DFT results

1. Sr4Li4Al3Sn (P3m1, #156): GGA-PBEsol (remark: doubtful: the cell and its end members may not have kept one structure) energy of mixing ΔE_mix (reference states: SrLiSn and SrLiAl, both in space group P63/mmc) -3.071 meV per atom